DFT results

Compound & Case & Method & Remark & Result \\
\hline
short-circuited Cr(110)/HfO2(001)/Cr(110) capacitor with a polar Pca2_1 film & 8 cation planes thick, bcc Cr strained to fit the film, abrupt single-domain model, polarization counted from cubic fluorite & r²SCAN+rVV10 & this method missed its lab check; the electrode is strained by up to 5.4%; sensitive to spin; includes any change in the interface's bonding & change in electron Schottky barrier height on polarization reversal (P away from minus toward the electrode) -0.14 eV; effective screening length λ_eff -0.011 Å \\
amorphous GaZnO_x (Ga/Zn = 1/1) & Zn atom (with a share of the trapped electrons; neighbours O at 1.93, 2.01 and 2.05 Å; nearest metal Ga at 2.50 Å; 2.74 Å from the defect) at interstitial H (charge -1; as a hydroxyl; nearest metals Zn at 2.4 Å, Zn at 2.4 Å, Zn at 2.6 Å, Zn at 2.7 Å and Zn at 3.2 Å) & HSE06 ΔSCF on r²SCAN geometries & not checked against measurements; a learned potential made the glass; metals trap two of the electrons; includes a lasting rearrangement of the glass; without the cell's charged background, about 0.2 eV higher per unit of positive charge & Zn 2p binding energy relative to the average for zinc in the defect-free film -0.48 eV \\